We ran HSE06 on NbMo [Cmmm, #65] and found that its atomic volume is 16 Å³/atom.
We ran MACE-MPA-0 (machine-learned potential) on SrCa3Sn2O8 [Pm, #6] and found that its enthalpy of formation is -2.6 eV per atom.
When InGa5Sb6 [P3m1, #156] (biaxial ε∥ = -3%, (10-10) plane) is calculated with HSE12s, the theoretical band gap is 0.2 eV.
When V2Fe [P-3m1, #164] (at 7.5 GPa) is calculated with r²SCAN-L, the atomic volume is 12 Å³/atom.
When HfZr2Se3Te3 [P3m1] (at 1.5 GPa) is calculated with r²SCAN+D3(BJ), the N(E) within ~0.2 eV of EF is 0.192 states/eV per atom.
When BaSiClF5 [I4mm, #107] is calculated with PBEsol, the atomic volume is 21 Å³/atom.
When Y3ScC2Te2 [P3m1, #156] is calculated with PBEsol, the bulk modulus is 97 GPa.
We ran PBEsol on ZrPd2O6 [P-31m, #162] and found that its min. optical phonon freq. at Γ (imag. as negative) is 193.9 cm^-1.
We ran r²SCAN on B3 BeS (biaxial ε∥ = +1%, (110) plane) and found that its min. optical phonon freq. at Γ (imag. as negative) is 543.5 cm^-1.
When Zr4PtNi [P4/mmm] is calculated with r²SCAN+rVV10, the N(E) within ~0.4 eV of EF is 0.704 states/eV per atom.
We ran HSE06 on WO3 [Pbcn, #60] (at 6 GPa) (remark: doubtful: two programs disagree under PBEsol) and found that its mean nearest-neighbour distance is 1.774 Å, its shortest W–neighbor distance in the first coordination shell is 1.750 Å and its longest W bond length in the first coordination shell is 2.104 Å.
When TaNb5As2P4 [Imm2, #44] is calculated with r²SCAN (remark: without LO-TO splitting), the highest phonon wavenumber at q = 0 (without LO–TO splitting) is 388 cm^-1.
We ran PBEsol on Mg2PtAg [P4/mmm, #123] and found that its bulk modulus is 93 GPa.
We ran PET-OMat-S (machine-learned potential) on Ti4RuAlC2 [P-6m2] and found that its min. optical phonon freq. at Γ (imag. as negative) is 68.05 cm^-1.
When K2PtSeS [C2/c, #15] is calculated with HSE06, the theoretical band gap is 2.1 eV.
We ran HISS on NaIn3P2Te2 [P-4m2, #115] (biaxial ε∥ = -2%, (001) plane) (remark: without LO-TO splitting) and found that its highest phonon wavenumber at q = 0 (without LO–TO splitting) is 340 cm^-1.
We ran WC on LiIrSe2 [R-3m, #166] (biaxially strained by +3% in the (11-20) plane, cell otherwise fixed) and found that its theoretical direct gap Eg,dir is 0.758 eV.
We ran PBEsol on Rb2PdCuF6 [Fm-3m, #225] (in the unit cell of Rb2PdAgF6) and found that its magnetization M is 0.1 μB per atom.
We ran PET-MAD-S 1.6 (machine-learned potential) on LiThNSe [R-3m, #166] and found that its atomic volume is 19 Å³/atom.
When LiTaN2 [I-42d, #122] is calculated with r²SCAN, the static εr is 11.
We ran HSE06 on Sc3NiAl5 [P-62m, #189] and found that its elastic stiffness constant C33 is 167.7 GPa, its elastic stiffness constant C44 is 97.87 GPa, its Poisson's ratio νH in the Hill approximation is 0.193, its aggregate compressional wave velocity VP is 7.583 km s⁻¹, its speed of sound (shear waves, polycrystal) is 4.678 km s⁻¹ and its Debye temperature derived from elastic moduli is 590.8 K.
When ordered Si0.5Ge0.1Sn0.4 [I-4m2, #119] (at 8 GPa) is calculated with PET-OMat-S (machine-learned potential), the atomic volume is 24 Å³/atom.
When ordered Ga0.75Al0.25N [I-42m, #121] is calculated with PET-MAD-S 1.6 (machine-learned potential), the directionally averaged lattice thermal conductivity κL at 300 K is 117.0 W m⁻¹ K⁻¹, the lattice thermal conductivity κ⊥ (normal to c) at 300 K is 118.1 W m⁻¹ K⁻¹, the lattice contribution to the c-axis thermal conductivity at 300 K is 114.9 W m⁻¹ K⁻¹ and the mean κ_lat of the monoisotopic crystal at T = 300 K is 128.2 W m⁻¹ K⁻¹.
When Sr2SbCl [R-3m, #166] (in the unit cell of Sr2AsCl) is calculated with HSE06, the mean nearest-neighbour distance is 3.148 Å and the average Sb-site bond length (6 nearest neighbors) is 3.134 Å.